Ga substituting for In in ScInMn2O6 (R3) (1 in 4) was studied in HISS, where its calculated ε(lowest unoccupied) − ε(highest occupied) equals 1.485 eV, its cell spin magnetic moment equals 32 μB and its maximum local spin moment equals 4.239 μB.
The Cl_F defect (5-fold site) in FrRbMnF₅ (Pmmm) (substituted fraction x = 1/20) was studied in PBEsol, where its calculated ε(lowest unoccupied) − ε(highest occupied) equals 0.733 eV.
Within PBEsol0, the Ce_Ac defect in AcIrH₆ (R3̄m) (substituted fraction x = 1/4) is found to have a calculated ε(lowest unoccupied) − ε(highest occupied) of 4.178 eV, a cell spin magnetic moment of 1 μB and a maximum local spin moment of 0.979 μB.
The C_P defect (site 2 of 2) in ordered LaP₀.₇₅Sb₀.₂₅ (Pmmm) (substituted fraction x = 1/12) was studied in BEEF-vdW, where its calculated ε(lowest unoccupied) − ε(highest occupied) equals 0.000 eV.